DFT results

r2SCAN ΔSCF on r2SCAN+rVV10 geometries gives an N atom (bonded to 2 H and C, and to Ga of the surface) of intact adsorbed aniline on bare (110) face of In0.5Ga0.5As (coverage 0.69 per nm²) (remark: not checked against measurements; the alloy is an ordered stand-in) a N 1s photoemission binding-energy shift ΔEb from the N site bonded to 2 H and C in an isolated aniline molecule of 0.01 eV, an initial-state part of the N 1s shift (relative to N bonded to 2 H and C in gaseous aniline) of 2.23 eV and a final-state (screening) part of the N 1s shift (relative to N bonded to 2 H and C in gaseous aniline) of -2.22 eV.
r2SCAN ΔSCF on HSE06 geometries gives an N atom (bonded to 1 Si at 1.89 Å and 3 Ga at 1.95 to 2.00 Å; bonded to the added Si; 1.3 Å into the GaN from the interface at the Ga face (0001) of GaN) at a Ga dangling bond (backed by three N) with Si in place of the Ga (charge 0; 0.6 Å into the GaN from the interface at the Ga face (0001) of GaN) in a stack of SiO2/GaN system (polar GaN orientations) (remark: atoms' shifts narrowly missed their lab check; one small model of the interface) a ΔEB(N 1s) relative to the same atom in the defect-free system of 0.15 eV.
HSE06 ΔSCF on r2SCAN+rVV10 geometries predicts that an N atom (bonded to H and 2 C, and to Si of the surface) of intact adsorbed HNMe2 on bare β-Si3N4 (10-10) surface (coverage 0.76 per nm²) (remark: not checked against measurements; a bond of the surface opens) has a ΔEB(N 1s) vs. gas-phase HNMe2 N bonded to H and 2 C of 3.21 eV.
r2SCAN ΔSCF on r2SCAN+rVV10 geometries predicts that an N atom (in C12H33HfN4; bonded to H, 2 C and Hf) of reacted Hf(NEtMe)4 (turned into C12H33HfN4 (with H from the slab, on O)) on amorphous HfO2 with 6.7 OH per nm² (coverage 0.42 per nm²) (remark: not checked against measurements; one small patch, and a learned potential made the glass; other products may be lower) has a nitrogen 1s core-level shift (CLS) from the N site with 2 C and one Hf as nearest neighbours in an isolated Hf(NEtMe)4 molecule of 1.26 eV, a N 1s binding energy shift excluding final-state screening, with respect to N bonded to 2 C and Hf in gas-phase TEMAHf of 1.46 eV and a N 1s BE shift due to core-hole screening, relative to N coordinated by 2 C and Hf in gas-phase TEMAH of -0.20 eV.